Computed values

Cd<sub>3</sub>Zn<sub>3</sub>S<sub>4</sub>Se<sub>2</sub> (space group C2/m) by PBEsol+D3 => cell volume per atom 18.2 Å³/atom
intermetallic NiAuSn (space group F-43m) by SevenNet-0 (machine-learned potential) => C<sub>11</sub> 85.10 GPa, C<sub>12</sub> 101.9 GPa, C<sub>44</sub> -24.21 GPa
CsCl-type YAs (space group Pm-3m) by DFT (r2SCAN) => D<sub>calc</sub> 5.966 g cm⁻³, mean nearest-neighbor separation 3.094 Å, a-axis length 3.573 Å, mean bond length between the As site and its 8 nearest neighbours 3.094 Å; vs experiment: YAs (phase not stated): density 5.59 g/cm³ (cubic)
AgAlGeS<sub>4</sub> (space group I-4), +2% uniaxial strain along [001] by DFT (LDA) (remark: doubtful) => electron effective mass 0.33 m_0
RuIr3Co4 (space group C2/m), spins parallel by DFT (LDA) => calculated energy band gap 0.00 eV
MnPt2Ga (space group Fm-3m) by AM05 => total magnetic moment per atom 1.05 μ_B/atom
calcium lanthanum platinum silicide CaLa<sub>3</sub>Pt<sub>2</sub>Si<sub>2</sub> (space group P1) by DFT (PBEsol) => cell volume per atom 24.5 Å³/atom
intermetallic Ir<sub>12</sub>FeCo<sub>2</sub> (space group I4/m) by DFT (r2SCAN) => D<sub>calc</sub> 19.90 g cm⁻³, mean nearest-neighbor separation 2.664 Å, a-axis length 6.011 Å, cell parameter along the c axis 11.46 Å, mean bond length between the Fe site and its 12 nearest neighbours 2.691 Å
Pb<sub>4</sub>GeSe<sub>3</sub>Te<sub>2</sub> (space group R-3m), on the lattice of Pb4SnSe3Te2 by hybrid DFT (HSE06) => calculated minimum direct band gap 0.797 eV
Na<sub>2</sub>Sn<sub>3</sub>GeTe<sub>6</sub> (space group C2/m) by PET-OMAD-S (machine-learned potential) => bulk modulus 36 GPa
rock salt RbH by PET-OMat-S (machine-learned potential) => longitudinal sound speed in the polycrystalline material 2.942 km/s, v<sub>t</sub> (polycrystal) 1.816 km/s, elastic Debye temperature θ<sub>D</sub> 197.1 K
niobium selenide NbSe<sub>2</sub> (space group P6<sub>3</sub>/mmc), -2% biaxial strain in the (0001) plane by rev-vdW-DF2 => density of states N(E) averaged over approximately E<sub>F</sub> ± 0.4 eV 0.599 states/eV per atom, ΔE vs. the undeformed cell 10.23 meV atom⁻¹, average in-plane stress (tensile positive) -3.873 GPa
La6HfSc2 (space group C2/m) by AM05 => density of states N(E) averaged over approximately E<sub>F</sub> ± 0.4 eV 1.429 states/eV per atom
La<sub>6</sub>GeSb<sub>2</sub> (space group Amm2) by hybrid DFT (HSE06) => calculated energy band gap 0.00 eV
ScGeTe<sub>4</sub> (space group Cmc2<sub>1</sub>), at 1.5 GPa by hybrid DFT (HSE06) => calculated energy band gap 0.00 eV
CsNaLiSb (space group P21/m) by DFT (PBEsol) (remark: doubtful) => static dielectric constant κ 12.1